First-principles data

monoclinic Sc3Zn4Ga2 [C2/m, monoclinic] was studied in r2SCAN, where its net spin moment equals 0.1 μB/atom. Within r2SCAN+rVV10, monoclinic K2PaPuSe4 [P2/m, monoclinic] is found to have a net spin moment of 0.9 μB/atom. MoAuAl2 [P4/mmm] was studied in r2SCAN, where its net spin moment equals 0.0 μB/atom. Within r2SCAN, cubic Ba2HfRuO6 [Fm-3m, cubic] is found to have a net spin moment of 0.2 μB/atom. tetragonal CuSnSbO6 [P42nm, tetragonal] was studied in r2SCAN, where its net spin moment equals 0.0 μB/atom. tetragonal Sr4Mn3O10 [I4/mmm, tetragonal] was studied in r2SCAN+U, where its net spin moment equals 0.0 μB/atom. monoclinic FeHf(SO4)3 [Cc, monoclinic] was studied in r2SCAN+U, where its net spin moment equals 0.0 μB/atom. Within r2SCAN+U+rVV10, WCl3 [P1] is found to have a net spin moment of 0.0 μB/atom. Within r2SCAN, tetragonal ScZr2Co2 [P4/mbm, tetragonal] is found to have a net spin moment of 0.0 μB/atom. Within r2SCAN, trigonal Mn3Rh2Pt [P-3m1, trigonal] is found to have a net spin moment of 0.0 μB/atom. monoclinic K3Pu(PO4)2 [P21/m, monoclinic] was studied in r2SCAN, where its net spin moment equals 0.4 μB/atom. Within r2SCAN+rVV10, triclinic TlPuSiS4 [P-1, triclinic] is found to have a net spin moment of 0.7 μB/atom. triclinic HgNpCl3 [P-1, triclinic] was studied in r2SCAN+rVV10, where its net spin moment equals 0.0 μB/atom. monoclinic ordered Zr0.5Ti1.5Ni [C2/m, monoclinic] was studied in r2SCAN, where its net spin moment equals 0.1 μB/atom. Within r2SCAN, HfTiZn3 [Cmcm] is found to have a net spin moment of 0.1 μB/atom. Within r2SCAN, monoclinic Ba4RhBi [C2/c, monoclinic] is found to have a net spin moment of 0.0 μB/atom. orthorhombic Ni2Ta11Se8 [Pnnm, orthorhombic] was studied in r2SCAN, where its net spin moment equals 0.0 μB/atom. tetragonal Ca2CuF6 [P42/mnm, tetragonal] was studied in r2SCAN, where its net spin moment equals 0.1 μB/atom. Within r2SCAN, monoclinic Co5Si [C2/m, monoclinic] is found to have a net spin moment of 1.4 μB/atom. Within r2SCAN+U, monoclinic K2PbNiO4 [C2, monoclinic] is found to have a net spin moment of 0.2 μB/atom. KFeTiS3 [Cmcm] was studied in r2SCAN, where its net spin moment equals 0.0 μB/atom. Within r2SCAN+rVV10, C4H4Br2CuN8O6 [P21/c] is found to have a net spin moment of 0.0 μB/atom. orthorhombic BaCeCuS3 [Cmcm, orthorhombic] was studied in r2SCAN+rVV10, where its net spin moment equals 0.0 μB/atom. monoclinic Na3Np2TiS6 [C2/m, monoclinic] was studied in r2SCAN, where its net spin moment equals 0.8 μB/atom. Cs3Mo2Br9 [P63/mmc] was studied in r2SCAN+U+rVV10, where its net spin moment equals 0.0 μB/atom. Within r2SCAN+U, monoclinic FeP2O7 [P21/m, monoclinic] is found to have a net spin moment of 0.6 μB/atom. RaFeF6 [C2/m] was studied in r2SCAN+U, where its net spin moment equals 0.5 μB/atom. CsMn5Se8 [C2/m] was studied in r2SCAN, where its net spin moment equals 1.4 μB/atom. Within r2SCAN+U, triclinic Fe7Nb(PO4)12 [P1, triclinic] is found to have a net spin moment of 0.0 μB/atom. Within r2SCAN, orthorhombic NaPdSnO4 [Imma, orthorhombic] is found to have a net spin moment of 0.0 μB/atom. tetragonal Ta2MnFe [P4/mmm, tetragonal] was studied in r2SCAN, where its net spin moment equals 0.2 μB/atom. Within r2SCAN, ZrTi3Fe4 [P4/mmm] is found to have a net spin moment of 0.3 μB/atom.